[r²SCAN on HSE06 geometries] monoclinic HfO2 [P21/c], Nb on Hf's site, charge 0, spin 1/2, about C1 symmetry, nucleus: Hf with 7 O at 2.05 to 2.25 Å, 3.45 Å from the atom with the most spin (remark: hardly checked against measurements for such a metal; the isotropic part lacks core polarization): A_iso(¹⁷⁷Hf) = 5.69 MHz, ¹⁷⁷Hf anisotropic hyperfine parameter b (A∥ = a + 2b) = -0.17 MHz